DFT results

[r2SCAN] Be2GaVO6 (space group No. 2): shear modulus = 101 GPa, Young's modulus = 255 GPa
[r2SCAN+rVV10] BiTaSe2 (space group No. 187): shear modulus = 20 GPa, Young's modulus = 56 GPa
[PBEsol] Ti4Re3 (space group I4/mmm): shear modulus = 75 GPa, Young's modulus = 199 GPa
[r2SCAN] AgAl2Si2As5 (space group No. 5): shear modulus = 41 GPa, Young's modulus = 104 GPa
[r2SCAN+rVV10] ordered Hg0.25Zn0.75Te (space group No. 121): shear modulus = 22 GPa, Young's modulus = 57 GPa
[r2SCAN] HgInSbTe (space group I212121): shear modulus = 16 GPa, Young's modulus = 42 GPa
[r2SCAN+U] Cs5NiO2(O2)2 (space group No. 2): shear modulus = 8 GPa, Young's modulus = 22 GPa
[r2SCAN+U] Hf3V4O16 (space group No. 2), treated as non-magnetic: shear modulus = 31.8 GPa, Young's modulus = 86.8 GPa
[r2SCAN] Li2BaMo2O8 (space group No. 15): shear modulus = 15 GPa, Young's modulus = 40 GPa
[r2SCAN+rVV10] ordered WTe0.5Se1.5 (space group No. 156): shear modulus = 37 GPa, Young's modulus = 89 GPa
[PBEsol] PrAg2Al3 (space group No. 191): shear modulus = 56 GPa, Young's modulus = 140 GPa
[r2SCAN] Fe7Ga5Al19 (space group No. 148): shear modulus = 67 GPa, Young's modulus = 172 GPa
[PBEsol] Pr2CuSn4 (space group No. 62): shear modulus = 37 GPa, Young's modulus = 95 GPa
[r2SCAN] Y3CP (space group No. 12): shear modulus = 47 GPa, Young's modulus = 116 GPa
[r2SCAN] SrSc2O4 (space group No. 63): shear modulus = 86 GPa, Young's modulus = 217 GPa
[r2SCAN] LaSiAsO6 (space group No. 188): shear modulus = 75 GPa, Young's modulus = 197 GPa
[r2SCAN] Be3N2 (space group No. 206): shear modulus = 201 GPa, Young's modulus = 465 GPa
[r2SCAN] Ag2Hg (space group No. 71): shear modulus = 19 GPa, Young's modulus = 53 GPa
[r2SCAN] La2SiO (space group P4/nmm): shear modulus = 21 GPa, Young's modulus = 56 GPa
[PBEsol] AcMgCdAl2 (space group No. 131): shear modulus = 41 GPa, Young's modulus = 101 GPa
[r2SCAN] Pd2Ga (space group No. 62): shear modulus = 46 GPa, Young's modulus = 127 GPa
[r2SCAN+rVV10] Cs3In6Sb2As4 (space group Immm): shear modulus = 12 GPa, Young's modulus = 31 GPa
[r2SCAN] Na2BaCd4 (space group No. 139): shear modulus = 11 GPa, Young's modulus = 29 GPa
[LDA] Co2AlGe2 (space group P3m1): shear modulus = 92 GPa, Young's modulus = 234 GPa